| crystal | symmetry | system | functional | result |
|---|---|---|---|---|
| Rh2Pd3 | I4/mmm | on the lattice of Rh2Ni3 | DFT-LDA | density of states within about 0.2 eV of the Fermi level 1.399 states/eV per atom |
| MoPt3 | Pm-3m, cubic | same cell size and shape as CrPt3 | TM | density of states within about 0.2 eV of the Fermi level 0.976 states/eV per atom; mean Fermi velocity 3.420 10⁵ m/s; spin polarisation near the Fermi level 20.76 %; largest spin moment on one atom 1.298 μB |
| LaZnSi | P4/nmm, tetragonal | - | r2SCAN meta-GGA | density of states within about 0.2 eV of the Fermi level 0.821 states/eV per atom; Drude plasma energy (mean over directions) 3.614 eV; Drude plasma energy (in the basal plane) 4.185 eV; Drude plasma energy (along c) 2.038 eV; resistivity times mean free path, ρλ (mean over directions) 16.12 10⁻¹⁶ Ω m²; resistivity times mean free path, ρλ (in the basal plane) 12.91 10⁻¹⁶ Ω m² |
| TiTaWMo | Cmm2 | - | r²SCAN+SOC | density of states within about 0.2 eV of the Fermi level 1.064 states/eV per atom; mean Fermi velocity 3.710 10⁵ m/s |
| ordered Ba0.5Sr0.5Cu | P4/mmm, tetragonal | same cell size and shape as BaSrZn2 | rSCAN | density of states within about 0.2 eV of the Fermi level 0.838 states/eV per atom; mean Fermi velocity 4.396 10⁵ m/s |
| Tl4Pt2S2TeSe | Cm, monoclinic | - | r2SCAN meta-GGA | density of states within about 0.2 eV of the Fermi level 0.064 states/eV per atom |
| CaZrBi2 | R-3m, rhombohedral | uniaxially strained by -2.4% along [1-100] | r²SCAN+SOC | density of states within about 0.2 eV of the Fermi level 0.268 states/eV per atom; mean Fermi velocity 5.244 10⁵ m/s |
| La2AgCu | Amm2 | - | MS1 | density of states within about 0.2 eV of the Fermi level 0.872 states/eV per atom; mean Fermi velocity 3.055 10⁵ m/s |